Calculated properties

* orthorhombic NaCaLuF6 [Imm2]: HSEsol calculated smallest direct gap 9.03 eV, density 5.09 g cm⁻³, energy relative to competing phases 15 meV/atom
* tetragonal Y4Cu2AuSb8 [P-4m2]: r2SCAN+rVV10 net magnetic moment μ 0.00 μB/atom